First-principles data

| formula | space group | case | method | avg. NN distance rNN [Å] | Pb-site bond length averaged over the 6 nearest neighbours [Å] |
|---|---|---|---|---|---|
| PbTiAs₂O₈ | C2/m | constrained to the BaTiAs₂O₈ lattice | DFT-HSE06 | 1.785 | 2.760 |